Computed values

* Sc2Ta2Al3GaSi4 (space group No. 5): PBEsol (remark: doubtful: it includes the strain energy of another functional's geometry) formation energy referenced to the C2 phases of ScTaGa2Si2 and ScTaAl2Si2 2.044 meV/atom